Computed values

formula	space group	theory	vL (polycrystal) [km s⁻¹]	aggregate shear-wave velocity VS [km s⁻¹]	Debye temperature from elastic wave velocities [K]	experimental value
Li2PdAl	F-43m	PET-OMAD-S (machine-learned potential)	5.000	2.616	363.9	-
cubic Cu4 Li1 Nb1	F-43m, cubic	PET-OMat-S (machine-learned potential)	4.938	2.588	362.9	-
cubic Ag1 Cl6 Cs2 Rh1	Fm-3m, cubic	PET-OMat-S (machine-learned potential)	3.066	1.449	160.9	-
triclinic As1 Cd1 Ge2 Mg1 P3	P1, triclinic	DFT-PBEsol	5.162	2.771	325.5	-
orthorhombic Cu1 Lu1 S1 Se2 Sr1	Cmc2_1, orthorhombic	DFT-PBEsol	3.669	1.901	225.5	-
rhombohedral Al3 Ga1 P1 Sb3	R3m, rhombohedral	PET-OMat-S (machine-learned potential)	4.804	2.743	300.2	-
cubic Ga1 Pd1 Rh1 Zn1	F-43m, cubic	MACE-MPA-0 (machine-learned potential)	4.616	2.027	281.5	-
cubic Al1 O6 Sc1 Sr2	Fm-3m, cubic	MACE-MPA-0 (machine-learned potential)	6.673	3.259	466.0	-
monoclinic Au1 In3 Sr2	Cm, monoclinic	DFT-PBEsol	3.312	1.827	201.7	-
cubic Co1 Pd3 Si8	Pm-3m, cubic	SevenNet-0 (machine-learned potential)	5.339	1.907	258.4	-
YRuO3	Pnma	DFT-r2SCAN	6.544	3.172	471.1	-
trigonal ordered KSe0.75S0.25	P3m1, trigonal	DFT-PBEsol	3.236	1.844	192.4	-
monoclinic Ag2 Co1 Ni3	P2/m, monoclinic	DFT-PBEsol	5.061	2.468	355.4	-
orthorhombic Ca2 In1 Zn2	Immm, orthorhombic	DFT-PBEsol	4.212	2.412	278.5	-
monoclinic As8 Ca1 Ga4 Sr5	C2, monoclinic	DFT-PBEsol	4.186	2.390	267.5	-
LuInC3N6	R3c	DFT-HSE06	5.396	2.643	359.7	-
monoclinic Ga2 S1 Te2	Cc, monoclinic	DFT-PBEsol	3.030	1.802	193.0	-
tetragonal Al1 N2 Ti1	P4/mmm, tetragonal	DFT (LDA)	10.74	6.493	1037	-
In4Ga2AsP3Sb2	P1	PET-OMAD-S (machine-learned potential)	4.163	2.229	248.2	-
cubic Co1 Ge1 Mn1 Ti1	F-43m, cubic	DFT-PBEsol	6.842	3.833	557.4	-
Mn2OsSn	F-43m	PET-OMat-S (machine-learned potential)	3.037	1.761	236.1	-
orthorhombic Al3 Cu1 Ni2	Imma, orthorhombic	DFT-HSE06	6.495	3.572	490.0	-
cubic Ag1 Au1 Sn1	F-43m, cubic	PET-MAD-S 1.6 (machine-learned potential)	2.927	0.843	101.8	-
Ti2CuAg3	P-6m2	DFT-PBEsol	4.800	2.329	312.1	-
cubic TiS2	Fd-3m	DFT-PBEsol	5.318	3.060	382.6	TiS2 (P-3m1): Debye temperature 234 K (powder, calorimetric, from T^3 term, counting one atom per formula unit, low-temperature heat capacity)
MgHg3Te4	P-43m	PET-OMAD-S (machine-learned potential)	2.616	1.084	112.4	-
cubic Hg1 Na2 Te1	Fm-3m, cubic	PET-OMat-S (machine-learned potential)	2.560	1.446	157.3	-
monoclinic Al2 As1 Ga1 In1 Sb3	Pm, monoclinic	DFT-PBEsol	4.318	2.411	261.3	-
Sr3NBi	Pm-3m	PET-OMAD-S (machine-learned potential)	4.259	2.704	292.9	-
orthorhombic Ga1 Hf1 Ni4	Cmmm, orthorhombic	DFT-PBEsol	5.486	2.930	417.3	-
cubic Ag1 Sb1 Sn1	F-43m, cubic	PBEsol+D3	3.448	1.364	158.0	-
CoAu3	R-3m	DFT-PBEsol	3.588	1.398	188.8	-